First-principles data

formula & symmetry & theory & total magnetic moment per atom [μB per atom] \\
\hline
Ir9 Si5 & P-3m1 & DFT (r2SCAN) & 0.00 \\